Within sX-LDA, Zn4SeSPo2 (I-4, No. 82) is found to have a theoretical lowest direct band-gap energy E_dir of 1.074 eV.
AgCd2GaTe4 (I-42m, No. 121) (+0.5% biaxial strain parallel to (001)) was studied in HSE, where its theoretical lowest direct band-gap energy E_dir equals 1.320 eV, its energy difference ΔE with respect to the unstrained lattice equals 0.229 meV atom⁻¹ and its ⟨σ_∥⟩ (tension positive) equals 0.221 GPa.
CdSnGeO5 (C2/c, No. 15) was studied in HSE, where its theoretical lowest direct band-gap energy E_dir equals 3.533 eV.
Within HSE, ZrFeRhGa (F-43m, No. 216) is found to have a theoretical lowest direct band-gap energy E_dir of 0.865 eV, a polycrystalline shear modulus in the Voigt-Reuss-Hill approximation of 117.2 GPa, a Young's modulus E in the Hill approximation of 292.6 GPa, an elastic stiffness constant C11 of 328.3 GPa, an elastic stiffness constant C12 of 126.6 GPa and an elastic stiffness constant C44 of 129.6 GPa.
LaPbO2Br (I4mm) (+1% biaxial strain in the (001) plane) was studied in GGA-PBEsol, where its theoretical lowest direct band-gap energy E_dir equals 3.015 eV.
As4S5 (P21/m) was studied in r2SCAN+D3(BJ), where its theoretical lowest direct band-gap energy E_dir equals 2.250 eV.
Within HISS, ZnPbO3 (R32, No. 155) is found to have a theoretical lowest direct band-gap energy E_dir of 1.913 eV.
In2Al3P5 (Imm2) was studied in HISS, where its theoretical lowest direct band-gap energy E_dir equals 2.631 eV.
Within MN12-SX, NaTlSeTe (I2_12_12_1, No. 24) (lattice fixed to that of NaInSeTe) is found to have a theoretical lowest direct band-gap energy E_dir of 1.442 eV.
Within HSE, YGe2TaO8 (I-4m2, No. 119) is found to have a theoretical lowest direct band-gap energy E_dir of 5.611 eV.
Cd5S2Te3 (Imm2, No. 44) was studied in GGA-PBEsol, where its theoretical lowest direct band-gap energy E_dir equals 0.301 eV.
Sn3ZnO4 (Amm2, No. 38) (-2% biaxial strain parallel to (001)) was studied in r2SCAN+D3(BJ), where its theoretical lowest direct band-gap energy E_dir equals 2.304 eV.